| formula | symmetry | system | method | remark | result |
|---|---|---|---|---|---|
| HfC | #225 | vacancy-assisted Ti migration, substituting for Hf, as a complex with a vacant Hf site | r²SCAN | - | net atomic charge of Ti from Bader analysis, lowest-energy state 1.76 e; Ti magnetic moment in the lowest-energy configuration 0 μB; relaxation volume in the lowest-energy state -2.3 Å3; minimum Ti-C distance in the ground state 2.09 Å |
| In-Ga-O in the amorphous phase (In:Ga at. ratio 1:2) | - | Ga atom (bonded to 5 O at 1.91 to 2.00 Å), undefected host, quenched structure no. 6 | r²SCAN | such values missed their lab check; a learned potential made the glass | quadrupole interaction constant C_Q of the ⁷¹Ga nucleus -16.4 MHz; quadrupole asymmetry parameter η 0.47 |
| AlIr | #221 | cleavage on the (111) plane, complementary Al- and Ir-terminated surfaces, initial interplanar distance 0.86 Å at the cleavage plane | r²SCAN | r2SCAN probably overstates the clean faces' magnetism | traction at a rigid opening displacement of 0.15 Å 19.5 GPa; traction at a rigid opening displacement of 0.3 Å 29.7 GPa; traction at a rigid opening displacement of 0.45 Å 33.9 GPa; traction at a rigid opening displacement of 0.6 Å 34.8 GPa; traction at a rigid opening displacement of 0.8 Å 33.0 GPa; traction at a rigid opening displacement of 1.05 Å 28.6 GPa |
| HfSiO4 | #141 | Ti on the Hf site (TiHf), net spin moment: 0 μB for charge 0, 1 μB for charge -1 | r²SCAN | - | generalized coordinate change ΔQ, charge states 0/-1 1.45 amu^½ Å; max. atomic displacement, 0/-1 0.09 Å |
| polar orthorhombic ZrO2 with Ce substituting for 6.25% of the cations | - | (001) film biaxially strained by +3%, one Zr30Ce2O64 SQS, P reversal in 32 f.u., lowest path found, path unconstrained | GGA-PBEsol | not checked against measurements; the path passes a structure below both polar states; its saddle is one of uniform reversal | barrier height for polarization switching 5.0 meV per formula unit |
| monoclinic ZrO2 | - | Ir on the Zr site (IrZr), net spin moment: 1 μB for charge -2, 0 μB for charge -3 | HSE | one charge is never the lowest (negative U); the host also self-traps holes; such values missed their lab check | free-to-bound emission linewidth at 0 K (hole capture in charge state -3) 0.48 eV |
| zinc-blende InP | - | O-vacancy pair (OP–VIn), charge -1, spin 1/2, about Cs symmetry, nucleus: In with 4 P at 2.55 to 2.57 Å, 2.55 Å from the atom with the most spin | DD-PBE0 on HSE06 geometries | the isotropic part lacks core polarization | indium-115 isotropic HFC constant -89.1 MHz; axial hyperfine parameter b for indium-115 (with A∥ = a + 2b) -1.49 MHz |
| sapphire (Al2O3) | - | Cl-Si pair (ClO–SiAl), charge -1, spin 1/2, about C1 symmetry, nucleus: Al with 6 O at 1.87 to 2.21 Å, 2.48 Å from the atom with the most spin | r²SCAN on HSE06 geometries | the isotropic part lacks core polarization | ²⁷Al isotropic hyperfine coupling constant 90.5 MHz; ²⁷Al dipolar hyperfine coupling b (A_∥ = a_iso + 2b) 5.38 MHz |
| Si(OH)2F-CH3 Si-C bond oxidation by H2O2/F⁻(aq), cluster model of low-k organosilicate glass | - | multi-step oxidation pathway, 3 extra explicit waters, 1 mol L⁻¹ pre-associated etchant | ωB97M-V/C-PCM//B3LYP-D4 | this method missed its lab check; the change with temperature is unreliable; probably too high, as this functional overestimates saddles with a long O-O bond | log10 k (Eyring, per bond, k in s⁻¹, 80 °C, 1 M preassociated etchant) -9.5 |
| reaction Cu(C2H5)* → Cu* + C2H5* on Al/Cu-terminated θ-CuAl2(101) | - | - | r²SCAN+rVV10//rev-vdW-DF2 | the same calculation in rev-vdW-DF2 missed its lab check | energy barrier for the surface reaction from the adsorbed initial state 0.06 eV |
| gas-phase dissociative ionization e⁻ + ZnCl2(SMe2) → ZnCl(SMe2)⁺ + Cl + 2 e⁻ | - | - | CCSD(T)//ωB97X-D3(BJ) | not checked against measurements | thermodynamic threshold energy at 0 K 10.56 eV |
| polar orthorhombic ZrO2 with Ce substituting for 12.5% of the cations | - | (111) film biaxially strained by 0%, one Zr28Ce4O64 SQS, P reversal in 32 f.u., lowest path found, path unconstrained | r²SCAN+rVV10 | - | volume per cation site at the transition state 34.87 Å3; theoretical band gap E_g (at the transition state) 2.42 eV |